Relaxed structures from a DFT study of NH2NH adsorbed on Ir(211) precovered with 1.6 hfac per nm²

They can include metastable forms and reference structures, such as a clean host or a free molecule. Learned potentials proposed many of the starting structures, and made any amorphous part.

A slab (C15F18H6Ir120N2O6), relaxed in rev-vdW-DF2 with the first 60 atoms held:
167
Lattice="13.643 0 0 -2.7286 13.3674 0 0 0 27.5" pbc="T T F"
Ir 6.822 0 6
Ir -0.273 1.337 6
Ir 6.276 2.674 6
Ir -0.819 4.01 6
Ir 5.73 5.347 6
Ir -1.364 6.684 6
Ir 5.184 8.02 6
Ir -1.91 9.357 6
Ir 4.639 10.694 6
Ir -2.456 12.031 6
Ir 2.183 0.446 6.788
Ir 8.732 1.782 6.788
Ir 1.637 3.119 6.788
Ir 8.186 4.456 6.788
Ir 1.091 5.792 6.788
Ir 7.64 7.129 6.788
Ir 0.546 8.466 6.788
Ir 7.094 9.803 6.788
Ir 0 11.139 6.788
Ir 6.549 12.476 6.788
Ir 11.187 0.891 7.575
Ir 4.093 2.228 7.575
Ir 10.642 3.565 7.575
Ir 3.547 4.901 7.575
Ir 10.096 6.238 7.575
Ir 3.002 7.575 7.575
Ir 9.55 8.912 7.575
Ir 2.456 10.248 7.575
Ir 9.004 11.585 7.575
Ir 1.91 12.922 7.575
Ir 0 0 8.363
Ir 6.549 1.337 8.363
Ir -0.546 2.674 8.363
Ir 6.003 4.01 8.363
Ir -1.091 5.347 8.363
Ir 5.457 6.684 8.363
Ir -1.637 8.02 8.363
Ir 4.912 9.357 8.363
Ir -2.183 10.694 8.363
Ir 4.366 12.031 8.363
Ir 9.004 0.446 9.151
Ir 1.91 1.782 9.151
Ir 8.459 3.119 9.151
Ir 1.364 4.456 9.151
Ir 7.913 5.792 9.151
Ir 0.819 7.129 9.151
Ir 7.367 8.466 9.151
Ir 0.273 9.803 9.151
Ir 6.822 11.139 9.151
Ir -0.273 12.476 9.151
Ir 4.366 0.891 9.938
Ir 10.914 2.228 9.938
Ir 3.82 3.565 9.938
Ir 10.369 4.901 9.938
Ir 3.274 6.238 9.938
Ir 9.823 7.575 9.938
Ir 2.729 8.912 9.938
Ir 9.277 10.248 9.938
Ir 2.183 11.585 9.938
Ir 8.732 12.922 9.938
Ir 13.344 1.329 10.713
Ir 6.238 2.667 10.712
Ir 12.792 4.004 10.715
Ir 5.705 5.347 10.718
Ir 12.252 6.677 10.711
Ir 5.149 8.014 10.723
Ir 11.696 9.354 10.72
Ir 4.611 10.685 10.72
Ir 11.163 12.022 10.715
Ir 4.068 13.358 10.712
Ir 2.165 0.442 11.446
Ir 8.695 1.772 11.455
Ir 1.608 3.112 11.459
Ir 8.157 4.444 11.456
Ir 1.07 5.794 11.457
Ir 7.611 7.126 11.457
Ir 0.507 8.462 11.458
Ir 7.063 9.796 11.46
Ir -0.024 11.131 11.456
Ir 6.53 12.466 11.454
Ir 11.193 0.891 12.264
Ir 4.107 2.236 12.334
Ir 10.656 3.557 12.319
Ir 3.557 4.914 12.283
Ir 10.099 6.248 12.257
Ir 2.994 7.581 12.341
Ir 9.546 8.929 12.322
Ir 2.46 10.244 12.305
Ir 9.013 11.586 12.299
Ir 1.915 12.923 12.265
Ir 0.008 0.008 13.105
Ir 6.554 1.345 13.114
Ir -0.531 2.669 13.112
Ir 6.01 4.008 13.092
Ir -1.083 5.346 13.125
Ir 5.461 6.686 13.13
Ir 11.988 8.018 13.114
Ir 4.91 9.354 13.127
Ir -2.164 10.709 13.145
Ir 4.384 12.036 13.121
Ir 1.323 4.444 13.738
Ir 8.963 0.447 13.758
Ir 1.936 1.778 13.771
Ir 8.467 3.111 13.784
Ir 7.877 5.778 13.764
Ir 0.761 7.141 13.775
Ir 7.361 8.458 13.789
Ir 0.226 9.775 13.77
Ir 6.777 11.11 13.765
Ir -0.319 12.482 13.758
Ir 10.295 4.889 14.536
Ir 4.284 0.848 14.567
Ir 10.831 2.197 14.572
Ir 3.769 3.542 14.621
Ir 3.149 6.228 14.616
Ir 9.739 7.535 14.571
Ir 2.659 8.904 14.561
Ir 9.218 10.246 14.553
Ir 2.117 11.578 14.556
Ir 8.668 12.914 14.553
O 5.392 4.252 16.049
N 10.473 7.111 16.339
O 4.932 0.416 16.417
C 11.923 0.441 16.387
O 11.51 1.733 16.416
O 2.778 3.882 16.37
N 10.815 5.714 16.436
C 2.629 12.497 16.388
C 2.686 5.223 16.485
F 0.521 1.232 16.624
C 5.156 5.34 16.622
H 11.818 5.567 16.629
C 3.898 6.048 16.626
O 2.514 9.181 16.621
O 8.991 10.47 16.599
C 1.607 11.426 16.605
C 8.157 12.749 16.607
F 4.845 13.347 16.628
H 11.219 7.693 16.74
F 0.344 4.925 16.849
F 4.604 11.178 16.795
F -2.517 12.441 16.815
H 0.651 11.846 16.947
H 7.211 13.187 16.945
C 13.3 0.29 17.041
C 4.008 12.369 17.041
H 10.255 5.274 17.18
F 7.482 5.35 17.215
H 3.843 6.983 17.189
F 6.42 7.263 17.248
C 1.917 10.134 17.188
C 8.416 11.436 17.169
C 1.448 5.583 17.31
F 1.153 6.899 17.306
C 6.298 5.938 17.475
F 13.174 0.424 18.39
F 3.893 12.486 18.389
F 0.101 9.365 18.493
F 7.051 10.045 18.532
F 1.619 5.208 18.599
C 1.379 9.833 18.597
C 7.899 11.095 18.579
F 6.021 5.763 18.789
F 7.248 12.136 19.137
F 2.116 8.908 19.229
F 8.933 10.763 19.382
F 1.341 10.946 19.356

A slab (C15F18H6Ir120N2O6), relaxed in rev-vdW-DF2 with the first 60 atoms held:
167
Lattice="13.643 0 0 -2.7286 13.3674 0 0 0 27.5" pbc="T T F"
Ir 6.822 0 6
Ir -0.273 1.337 6
Ir 6.276 2.674 6
Ir -0.819 4.01 6
Ir 5.73 5.347 6
Ir -1.364 6.684 6
Ir 5.184 8.02 6
Ir -1.91 9.357 6
Ir 4.639 10.694 6
Ir -2.456 12.031 6
Ir 2.183 0.446 6.788
Ir 8.732 1.782 6.788
Ir 1.637 3.119 6.788
Ir 8.186 4.456 6.788
Ir 1.091 5.792 6.788
Ir 7.64 7.129 6.788
Ir 0.546 8.466 6.788
Ir 7.094 9.803 6.788
Ir 0 11.139 6.788
Ir 6.549 12.476 6.788
Ir 11.187 0.891 7.575
Ir 4.093 2.228 7.575
Ir 10.642 3.565 7.575
Ir 3.547 4.901 7.575
Ir 10.096 6.238 7.575
Ir 3.002 7.575 7.575
Ir 9.55 8.912 7.575
Ir 2.456 10.248 7.575
Ir 9.004 11.585 7.575
Ir 1.91 12.922 7.575
Ir 0 0 8.363
Ir 6.549 1.337 8.363
Ir -0.546 2.674 8.363
Ir 6.003 4.01 8.363
Ir -1.091 5.347 8.363
Ir 5.457 6.684 8.363
Ir -1.637 8.02 8.363
Ir 4.912 9.357 8.363
Ir -2.183 10.694 8.363
Ir 4.366 12.031 8.363
Ir 9.004 0.446 9.151
Ir 1.91 1.782 9.151
Ir 8.459 3.119 9.151
Ir 1.364 4.456 9.151
Ir 7.913 5.792 9.151
Ir 0.819 7.129 9.151
Ir 7.367 8.466 9.151
Ir 0.273 9.803 9.151
Ir 6.822 11.139 9.151
Ir -0.273 12.476 9.151
Ir 4.366 0.891 9.938
Ir 10.914 2.228 9.938
Ir 3.82 3.565 9.938
Ir 10.369 4.901 9.938
Ir 3.274 6.238 9.938
Ir 9.823 7.575 9.938
Ir 2.729 8.912 9.938
Ir 9.277 10.248 9.938
Ir 2.183 11.585 9.938
Ir 8.732 12.922 9.938
Ir 13.344 1.33 10.717
Ir 6.251 2.667 10.719
Ir 12.793 4.005 10.715
Ir 5.694 5.342 10.718
Ir 12.251 6.674 10.715
Ir 5.158 8.011 10.72
Ir 11.709 9.349 10.712
Ir 4.611 10.688 10.713
Ir 11.152 12.024 10.712
Ir 4.059 13.363 10.72
Ir 0.527 8.457 11.45
Ir 7.073 9.796 11.445
Ir 2.155 0.436 11.469
Ir 8.71 1.783 11.462
Ir 1.61 3.115 11.456
Ir 8.153 4.449 11.458
Ir 1.064 5.79 11.455
Ir 7.614 7.117 11.455
Ir -0.03 11.131 11.452
Ir 6.515 12.47 11.465
Ir 11.193 0.905 12.287
Ir 4.093 2.238 12.267
Ir 10.639 3.568 12.333
Ir 3.548 4.907 12.326
Ir 10.102 6.231 12.301
Ir 3.009 7.577 12.303
Ir 9.554 8.912 12.263
Ir 2.463 10.249 12.272
Ir 9.019 11.582 12.317
Ir 1.916 12.927 12.338
Ir 6.562 1.334 13.133
Ir -0.536 2.677 13.109
Ir 5.997 4.006 13.126
Ir -1.088 5.344 13.122
Ir 5.474 6.693 13.141
Ir -1.625 8.02 13.119
Ir 4.925 9.369 13.112
Ir 11.458 10.688 13.106
Ir 4.376 12.028 13.112
Ir -2.72 13.358 13.126
Ir 8.973 0.441 13.768
Ir 1.858 1.784 13.764
Ir 8.427 3.113 13.785
Ir 1.33 4.446 13.772
Ir 7.869 5.76 13.767
Ir 0.773 7.106 13.762
Ir 7.32 8.466 13.754
Ir 0.232 9.791 13.757
Ir 6.841 11.135 13.774
Ir -0.281 12.447 13.776
Ir 4.319 0.82 14.598
Ir 10.888 2.218 14.624
Ir 3.743 3.604 14.566
Ir 10.302 4.894 14.553
Ir 3.202 6.213 14.552
Ir 9.747 7.566 14.552
Ir 2.67 8.894 14.566
Ir 9.191 10.208 14.564
Ir 2.088 11.533 14.573
Ir 8.674 12.903 14.552
N 4.452 2.355 16.044
C 10.222 8.475 16.397
C 3.164 9.816 16.411
O 9.805 9.762 16.425
O 2.708 11.095 16.444
O 0.311 1.359 16.477
H 5.355 2.446 16.524
F 5.407 10.634 16.526
O 8.617 13.322 16.497
C 10.866 1.219 16.565
N 3.684 1.277 16.565
C 11.743 2.381 16.609
O 10.08 5.15 16.602
O 3.019 6.441 16.616
C 9.192 7.405 16.593
C 2.177 8.716 16.618
H 2.684 1.507 16.697
F -1.196 9.295 16.665
C -0.438 2.286 16.76
F -0.114 4.685 16.805
F 12.165 7.129 16.802
F 8.655 0.374 16.921
H 8.233 7.83 16.917
F 5.113 8.491 16.878
H 1.205 9.106 16.95
C 4.559 9.721 17.035
H 11.31 3.262 17.094
C 11.592 8.325 17.06
C 9.472 6.101 17.164
C 2.491 7.415 17.203
H 4.111 0.786 17.359
C 9.564 1.269 17.375
F 8.978 2.491 17.362
F 1.528 3.44 17.538
C 0.182 3.539 17.46
F 7.657 5.183 18.37
F 11.465 8.429 18.409
F 4.477 9.954 18.37
C 8.88 5.759 18.541
F 9.82 0.959 18.67
F -0.297 3.649 18.722
F 0.693 7.092 18.707
C 2.047 7.157 18.657
F 2.543 6.007 19.135
F 9.659 4.896 19.212
F 8.71 6.863 19.294
F 2.439 8.166 19.464

A slab (C15F18H6Ir120N2O6), relaxed in rev-vdW-DF2 with the first 60 atoms held:
167
Lattice="13.643 0 0 -2.7286 13.3674 0 0 0 27.5" pbc="T T F"
Ir 6.822 0 6
Ir -0.273 1.337 6
Ir 6.276 2.674 6
Ir -0.819 4.01 6
Ir 5.73 5.347 6
Ir -1.364 6.684 6
Ir 5.184 8.02 6
Ir -1.91 9.357 6
Ir 4.639 10.694 6
Ir -2.456 12.031 6
Ir 2.183 0.446 6.788
Ir 8.732 1.782 6.788
Ir 1.637 3.119 6.788
Ir 8.186 4.456 6.788
Ir 1.091 5.792 6.788
Ir 7.64 7.129 6.788
Ir 0.546 8.466 6.788
Ir 7.094 9.803 6.788
Ir 0 11.139 6.788
Ir 6.549 12.476 6.788
Ir 11.187 0.891 7.575
Ir 4.093 2.228 7.575
Ir 10.642 3.565 7.575
Ir 3.547 4.901 7.575
Ir 10.096 6.238 7.575
Ir 3.002 7.575 7.575
Ir 9.55 8.912 7.575
Ir 2.456 10.248 7.575
Ir 9.004 11.585 7.575
Ir 1.91 12.922 7.575
Ir 0 0 8.363
Ir 6.549 1.337 8.363
Ir -0.546 2.674 8.363
Ir 6.003 4.01 8.363
Ir -1.091 5.347 8.363
Ir 5.457 6.684 8.363
Ir -1.637 8.02 8.363
Ir 4.912 9.357 8.363
Ir -2.183 10.694 8.363
Ir 4.366 12.031 8.363
Ir 9.004 0.446 9.151
Ir 1.91 1.782 9.151
Ir 8.459 3.119 9.151
Ir 1.364 4.456 9.151
Ir 7.913 5.792 9.151
Ir 0.819 7.129 9.151
Ir 7.367 8.466 9.151
Ir 0.273 9.803 9.151
Ir 6.822 11.139 9.151
Ir -0.273 12.476 9.151
Ir 4.366 0.891 9.938
Ir 10.914 2.228 9.938
Ir 3.82 3.565 9.938
Ir 10.369 4.901 9.938
Ir 3.274 6.238 9.938
Ir 9.823 7.575 9.938
Ir 2.729 8.912 9.938
Ir 9.277 10.248 9.938
Ir 2.183 11.585 9.938
Ir 8.732 12.922 9.938
Ir 13.344 1.33 10.717
Ir 6.251 2.667 10.719
Ir 12.793 4.005 10.715
Ir 5.694 5.342 10.718
Ir 12.251 6.674 10.715
Ir 5.158 8.011 10.72
Ir 11.709 9.349 10.712
Ir 4.611 10.688 10.713
Ir 11.152 12.024 10.712
Ir 4.059 13.363 10.72
Ir 0.527 8.457 11.45
Ir 7.073 9.796 11.445
Ir 2.154 0.436 11.469
Ir 8.71 1.783 11.462
Ir 1.61 3.115 11.456
Ir 8.153 4.449 11.458
Ir 1.064 5.79 11.455
Ir 7.614 7.117 11.455
Ir -0.03 11.131 11.452
Ir 6.515 12.47 11.465
Ir 11.193 0.905 12.287
Ir 4.093 2.238 12.267
Ir 10.639 3.568 12.334
Ir 3.548 4.907 12.326
Ir 10.102 6.231 12.301
Ir 3.009 7.577 12.303
Ir 9.554 8.912 12.263
Ir 2.463 10.249 12.272
Ir 9.019 11.582 12.317
Ir 1.916 12.927 12.338
Ir 6.562 1.334 13.133
Ir -0.536 2.677 13.11
Ir 5.997 4.006 13.126
Ir -1.088 5.344 13.122
Ir 5.474 6.693 13.141
Ir -1.625 8.02 13.12
Ir 4.925 9.369 13.112
Ir 11.458 10.688 13.106
Ir 4.376 12.028 13.112
Ir -2.72 13.358 13.127
Ir 8.972 0.441 13.768
Ir 1.858 1.784 13.764
Ir 8.426 3.113 13.785
Ir 1.33 4.446 13.772
Ir 7.869 5.76 13.767
Ir 0.772 7.106 13.762
Ir 7.32 8.466 13.754
Ir 0.232 9.791 13.758
Ir 6.84 11.135 13.774
Ir -0.282 12.448 13.776
Ir 4.319 0.82 14.598
Ir 10.887 2.217 14.624
Ir 3.743 3.604 14.566
Ir 10.302 4.894 14.553
Ir 3.202 6.213 14.552
Ir 9.748 7.566 14.552
Ir 2.67 8.894 14.565
Ir 9.191 10.208 14.564
Ir 2.088 11.533 14.573
Ir 8.674 12.902 14.551
N 4.451 2.356 16.044
C 10.222 8.475 16.398
C 3.165 9.816 16.41
O 9.806 9.762 16.424
O 2.71 11.096 16.444
O 0.308 1.36 16.487
H 5.354 2.447 16.525
F 5.406 10.64 16.537
O 8.613 13.32 16.497
C 10.861 1.215 16.566
N 3.683 1.278 16.566
C 11.737 2.378 16.611
O 10.079 5.15 16.603
O 3.023 6.443 16.617
C 9.192 7.405 16.593
C 2.179 8.716 16.616
H 2.683 1.508 16.697
F -1.196 9.296 16.669
C -0.443 2.287 16.763
F -0.133 4.686 16.786
F 12.166 7.129 16.803
F 8.651 0.369 16.918
H 8.232 7.831 16.917
F 5.119 8.493 16.865
H 1.207 9.105 16.951
C 4.56 9.719 17.034
H 11.303 3.258 17.095
C 11.592 8.324 17.062
C 9.469 6.101 17.164
C 2.499 7.418 17.204
H 4.111 0.787 17.359
C 9.558 1.266 17.372
F 8.97 2.487 17.357
C 0.171 3.549 17.451
F 1.518 3.459 17.53
F 7.642 5.194 18.359
F 11.464 8.427 18.411
F 4.476 9.937 18.372
C 8.87 5.758 18.537
F 9.811 0.958 18.669
F -0.308 3.667 18.713
F 0.717 6.953 18.69
C 2.058 7.158 18.659
F 9.639 4.884 19.206
F 2.662 6.08 19.178
F 8.707 6.86 19.295
F 2.328 8.224 19.441

A slab (C15F18H6Ir120N2O6), relaxed in rev-vdW-DF2 with the first 60 atoms held:
167
Lattice="13.643 0 0 -2.7286 13.3674 0 0 0 27.5" pbc="T T F"
Ir 6.822 0 6
Ir -0.273 1.337 6
Ir 6.276 2.674 6
Ir -0.819 4.01 6
Ir 5.73 5.347 6
Ir -1.364 6.684 6
Ir 5.184 8.02 6
Ir -1.91 9.357 6
Ir 4.639 10.694 6
Ir -2.456 12.031 6
Ir 2.183 0.446 6.788
Ir 8.732 1.782 6.788
Ir 1.637 3.119 6.788
Ir 8.186 4.456 6.788
Ir 1.091 5.792 6.788
Ir 7.64 7.129 6.788
Ir 0.546 8.466 6.788
Ir 7.094 9.803 6.788
Ir 0 11.139 6.788
Ir 6.549 12.476 6.788
Ir 11.187 0.891 7.575
Ir 4.093 2.228 7.575
Ir 10.642 3.565 7.575
Ir 3.547 4.901 7.575
Ir 10.096 6.238 7.575
Ir 3.002 7.575 7.575
Ir 9.55 8.912 7.575
Ir 2.456 10.248 7.575
Ir 9.004 11.585 7.575
Ir 1.91 12.922 7.575
Ir 0 0 8.363
Ir 6.549 1.337 8.363
Ir -0.546 2.674 8.363
Ir 6.003 4.01 8.363
Ir -1.091 5.347 8.363
Ir 5.457 6.684 8.363
Ir -1.637 8.02 8.363
Ir 4.912 9.357 8.363
Ir -2.183 10.694 8.363
Ir 4.366 12.031 8.363
Ir 9.004 0.446 9.151
Ir 1.91 1.782 9.151
Ir 8.459 3.119 9.151
Ir 1.364 4.456 9.151
Ir 7.913 5.792 9.151
Ir 0.819 7.129 9.151
Ir 7.367 8.466 9.151
Ir 0.273 9.803 9.151
Ir 6.822 11.139 9.151
Ir -0.273 12.476 9.151
Ir 4.366 0.891 9.938
Ir 10.914 2.228 9.938
Ir 3.82 3.565 9.938
Ir 10.369 4.901 9.938
Ir 3.274 6.238 9.938
Ir 9.823 7.575 9.938
Ir 2.729 8.912 9.938
Ir 9.277 10.248 9.938
Ir 2.183 11.585 9.938
Ir 8.732 12.922 9.938
Ir 13.347 1.328 10.718
Ir 6.252 2.662 10.711
Ir 12.796 4.005 10.717
Ir 5.693 5.342 10.716
Ir 12.247 6.679 10.721
Ir 5.161 8.016 10.714
Ir 11.704 9.348 10.716
Ir 4.606 10.688 10.715
Ir 11.152 12.026 10.718
Ir 4.068 13.359 10.719
Ir 8.713 1.773 11.448
Ir 1.612 3.115 11.449
Ir 2.158 0.438 11.457
Ir 8.149 4.448 11.456
Ir 1.059 5.784 11.462
Ir 7.616 7.115 11.462
Ir 0.523 8.464 11.453
Ir 7.066 9.8 11.451
Ir -0.039 11.132 11.461
Ir 6.522 12.471 11.457
Ir 11.197 0.894 12.299
Ir 4.097 2.228 12.266
Ir 10.646 3.572 12.269
Ir 3.561 4.894 12.32
Ir 10.106 6.243 12.337
Ir 3.01 7.577 12.264
Ir 9.553 8.912 12.281
Ir 2.457 10.268 12.325
Ir 9.008 11.6 12.326
Ir 1.915 12.921 12.298
Ir 0.018 0.009 13.146
Ir 6.561 1.333 13.124
Ir -0.541 2.682 13.107
Ir 6 4.005 13.109
Ir -1.072 5.351 13.121
Ir 5.475 6.678 13.117
Ir -1.624 8.025 13.128
Ir 4.919 9.359 13.122
Ir 11.453 10.69 13.112
Ir 4.374 12.024 13.132
Ir 8.956 0.423 13.76
Ir 1.859 1.791 13.759
Ir 8.413 3.109 13.756
Ir 1.391 4.453 13.789
Ir 7.902 5.755 13.784
Ir 0.783 7.132 13.773
Ir 7.326 8.467 13.754
Ir 0.254 9.792 13.779
Ir 6.812 11.129 13.779
Ir -0.318 12.443 13.764
Ir 2.663 8.899 14.542
Ir 4.285 0.878 14.553
Ir 10.845 2.214 14.559
Ir 3.742 3.523 14.574
Ir 10.283 4.845 14.562
Ir 3.201 6.249 14.57
Ir 9.743 7.562 14.604
Ir 9.19 10.22 14.557
Ir 2.115 11.569 14.557
Ir 8.663 12.92 14.55
N 3.831 6.941 16.284
C 4.756 1.755 16.412
O 4.351 3.05 16.434
C 11.318 3.112 16.414
O 10.882 4.396 16.438
N 3.569 8.351 16.403
C 10.092 8.579 16.517
O 9.625 9.852 16.469
C 3.708 0.702 16.593
C 10.303 2.03 16.602
F -0.092 3.925 16.647
H 4.782 6.717 16.618
H 4.433 8.89 16.57
F -1.317 9.434 16.616
O 1.822 11.791 16.609
O 8.421 13.123 16.594
F 6.988 2.546 16.671
O 6.989 6.574 16.738
C 9.214 7.436 16.681
F 6.682 0.388 16.873
H 2.749 1.141 16.9
F 13.257 1.767 16.863
H 9.339 2.443 16.919
F 12.062 7.292 16.99
C 7.766 7.481 17.002
F 6.702 9.66 17.022
C 6.118 1.6 17.09
C 12.693 2.98 17.075
H 9.675 6.516 17.066
C 11.491 8.508 17.135
C 1.201 12.745 17.146
C 10.575 0.717 17.167
H 2.914 8.516 17.18
C 7.178 8.676 17.835
F -0.839 12.288 18.238
F 5.985 1.746 18.433
F 12.561 3.131 18.42
F 11.402 8.757 18.469
C 0.492 12.412 18.472
C 10.071 0.375 18.583
F 6.117 8.231 18.554
F 6.562 12.64 18.555
F 8.063 9.203 18.687
F 0.938 11.264 19.004
F 9.35 1.386 19.11
F 3.392 0.034 19.374
F 11.118 0.13 19.398
